Task: estimate the PBEsol result for tetragonal CaNiAgGe (space group P4/nmm).
Answer: formation energy -0.4 eV/atom

Task: estimate the HSE06 result for Lu replacing vanadium (Lu_V) in CsCl-type VRu (dopant: Lu, 25%).
Answer: density of states within about 0.4 eV of the Fermi level 0.474 states/eV per atom

Q: What does r2SCAN give for In substituting for Ge in Fe3Sn2Ge (space group P6/mmm) (1 in 6) (remark: not the ground state)?
A: The substitution energy is -0.1 eV.

Experiment gives Sn (I41/amd) a mean surface energy of 0.673 J/m² (at melting point, in vacuum, zero creep).
Q: What does HSE06 give for a (101)-oriented surface of bct tin (space group I4/mmm) (10.3 Å slab) (remark: doubtful: it includes the strain energy of another functional's geometry)?
A: The surface energy is 0.4 J/m2.

Q: What does GW (G₀W₀@r2SCAN) give for monoclinic MgHgZn2Te2Se2 (space group C2)?
A: The calculated band gap is 2.0 eV.

Q: What does EAM (force field) give for orthorhombic Fe5CoPd2Pt2 (space group Pmm2)?
A: The volume is 13 Å³/atom.

Q: What does LDA give for Si replacing Ga (Si_Ga) (site 5 of 6) in monoclinic InGa6As6Sb (space group Cm) (site fraction 1/18) (remark: doubtful: it includes the strain energy of another functional's geometry)?
A: The substitution energy is 1.2 eV.

Task: estimate the HSE06 result for a (101)-oriented surface of tetragonal V8W (space group I4/mmm) (8.5 Å slab).
Answer: calculated band gap 0.0 eV

Q: What does PBEsol give for a (010)-oriented film of BaAg (about 10 Å thick, with gold in place of the outermost silver)?
A: The work function is 2.5 eV.

Q: What does HSE06 give for a (110)-oriented surface of orthorhombic LaRu2AlO6 (space group Pmn21) (8.9 Å slab)?
A: The ionization potential is 4.3 eV.

Task: estimate the HSE06 result for a (100)-oriented surface of D022 niobium trialuminide (7.6 Å slab).
Answer: density of states within about 0.2 eV of the Fermi level 0.326 states/eV per atom

Task: estimate the HSE06 result for Mg3ZnMo4O16 (space group C2).
Answer: calculated band gap 4.0 eV